Crystal & Symmetry & Functional & Result \\
\hline
orthorhombic LaScO₃ & Pnma & DFT (r2SCAN) & average net Bader charge per La atom 2.13 e; average net Bader charge per Sc atom 2.07 e; average net Bader charge per O atom -1.40 e \\
KYCl4 & P2/c & hybrid DFT (HSE06) & calculated electronic band gap 6.18 eV \\
Ru₂Sn₃ & Pcca & DFT (r2SCAN) & average net Bader charge per Ru atom -0.64 e; average net Bader charge per Sn atom 0.42 e \\
CdZn2O3 & Cc & DFT (r2SCAN) & ∂E_g/∂p 2.4 meV/GPa; calculated hydrostatic deformation potential of the gap (dE_g/dlnV) -0.32 eV; calculated volume deformation potential of the minimum direct band gap -0.32 eV; bulk modulus (K) 133 GPa \\
NaZnAsS₃ & P2₁/m & r²SCAN+rVV10 & cell volume per atom 21.3 Å3/atom \\
LaRhPdAl₂ & P4/nmm & DFT (r2SCAN) & closest Rh–Al contact distance 2.47 Å; closest Pd–Al contact distance 2.55 Å; closest La–Rh contact distance 3.25 Å \\
C₁₀H₄O₂S₄ & P-1 & r²SCAN+rVV10 & n(C 2p) per atom summed over filled states 2.6; carbon 2p band centre (filled states only, valence band top at zero) -5.48 eV; n(H 1s) per atom summed over filled states 0.7; hydrogen 1s band centre (filled states only, valence band top at zero) -6.16 eV; n(O 2p) per atom summed over filled states 4.5; oxygen 2p band centre (filled states only, valence band top at zero) -3.99 eV \\
K2PaSbO6 & P4/mmm & r²SCAN with spin–orbit coupling & spin splitting ΔE_VB 0.00 meV; coefficient α of the SOC-induced valence-band spin splitting 0.00 eV Å; spin splitting of the conduction band 0.00 meV; spin-splitting parameter α of the conduction band 0.00 eV Å \\
Y₃TiPt₁₂ & P4/mmm & DFT (r2SCAN) & average net Bader charge per Y atom 1.80 e; average net Bader charge per Ti atom 1.71 e; average net Bader charge per Pt atom -0.59 e \\
Ba₈Pd₂Pt₃ & C2/m & DFT (r2SCAN) & density of states at the Fermi energy including spin-orbit interaction 0.40 per eV per atom \\
Mo2CrPtN & P4/mmm & DFT (r2SCAN) & elastic tensor component C11 556 GPa; elastic tensor component C12 133 GPa; elastic tensor component C13 140 GPa; elastic tensor component C33 338 GPa; elastic tensor component C44 116 GPa; elastic tensor component C66 91.1 GPa \\
La₂SbTe & Pmmn & r²SCAN+rVV10 & density of electronic states at ε_F 0.45 per eV per atom \\
Y2NiGa8 & P4/mmm & DFT (r2SCAN) & unscreened Drude plasma frequency ħω_p 5.37 eV; unscreened plasma energy (minimum over polarisation directions) 3.85 eV; lowest bulk plasmon energy 14.54 eV; plasmonic FOM (−Re ε/Im ε) at 633 nm 0.19; solar absorptance of an opaque sample 32 %; luminous transmittance of a 10 nm thick film 14 % \\
Y₆PN₂S₃ & C2/m & DFT (r2SCAN) & interband ε_2 at 3 eV 2.8; interband ε_2 at 5 eV 6.0 \\
MgZrPt₂Sb₂ & I-42d & r²SCAN shifted to the HSE06 gap with spin–orbit coupling & refractive index at 589 nm (E ⊥ c) 4.73; refractive index n_c at 589 nm 4.74 \\
Ni3Te2Se4 & C2/m & DFT (r2SCAN) & density of states at the Fermi energy including spin-orbit interaction 0.35 per eV per atom \\
BaCu₃Ga & Imma & DFT (r2SCAN) & partial DOS of Ba 5d states at E_F per eV and Ba atom 0.56; partial DOS of Cu 3d states at E_F per eV and Cu atom 0.093; partial DOS of Ga 4s states at E_F per eV and Ga atom 0.041; partial DOS of Ga 4p states at E_F per eV and Ga atom 0.60 \\
La₄Zn₂O & I4/mmm & DFT (r2SCAN) & λ_dip (reflectance) 650 nm; reflectance R(λ_dip) 55 % \\
BaCeAuTeSe₂ & Cmcm & r²SCAN+rVV10 & abs(m_spin) on Ce (SOC) 1.01 Bohr magnetons; net spin moment with SOC 0.99 μB per formula unit \\
Ba₂InAlTe₅ & Cmc2₁ & r²SCAN+rVV10 & m_h* (∥ c) 0.93 m_0; hole effective mass along [100] 0.96 m_0; hole mass along the b-axis 2.1 m_0 \\
Tl2SeO4 & P212121 & DFT (r2SCAN) & hole mass along the b-axis 2.2 m_0; hole effective mass along [100] 2.3 m_0; m_h* (∥ c) 8.8 m_0 \\
Ca₂La₃Sn₄ & P2₁/c & DFT (r2SCAN) & net spin moment 0.10 μB per atom \\
SrPd₂PtAs & P4/nmm & DFT (r2SCAN) & V_zz(Sr) 1.59 ×10²¹ V/m²; Sr quadrupolar asymmetry parameter η_Q 0.00; Sr NQCC (absolute value) 11.8 MHz; Sr NQR frequency ν_NQR (highest line) 1.96 MHz; V_zz(As) 1.72 ×10²¹ V/m²; As quadrupolar asymmetry parameter η_Q 0.00 \\
K₃AcNb₂O₈ & P-3m1 & DFT (r2SCAN) & hole effective mass in the ab plane 12 m_0; m_h* (∥ c) 4.3 m_0 \\
Mg₁₄CrVO₁₆ & P4/mmm & r²SCAN+U & valence-band separation E_v1 − E_v2 within the VBM spin channel 0.52 eV \\
HfNbNiSi₂ & C2/m & DFT (r2SCAN) & elastic tensor component C44 132 GPa; elastic tensor component C55 111 GPa; elastic tensor component C66 117 GPa; elastic tensor component C15 12.1 GPa; elastic tensor component C25 1.8 GPa; elastic tensor component C35 0.7 GPa \\
Ra₂CrNpO₆ & Fm-3m & r²SCAN+U & energy above the ground-state hull 0.0 meV per atom; D_calc 9.38 g/cm³ \\
KAuO & I4/mmm & DFT (r2SCAN) & hole effective mass in the ab plane 8.6 m_0; m_h* (∥ c) 2.9 m_0 \\
GaBi & Fm-3m & r²SCAN+rVV10 & R(450 nm) 89 %; R(550 nm) 89 %; R(633 nm) 89 %; R(650 nm) 89 % \\
AgGa(SeO3)2 & Pnma & DFT (r2SCAN) & closest Se–O contact distance 1.69 Å; closest Ga–O contact distance 1.93 Å; closest Ag–O contact distance 2.56 Å \\
PdPt₇Si₂ & I4/mmm & DFT (r2SCAN) & calculated electronic band gap 0.00 eV \\
VFeCoSn & F-43m & DFT (r2SCAN) & ħω_p 2.72 eV; r.m.s. Fermi speed 2.87 ×10⁵ m/s; bulk resistivity × electron mean free path 21.3 ×10⁻¹⁶ Ω m²; spin polarization P of the electric current 71 % \\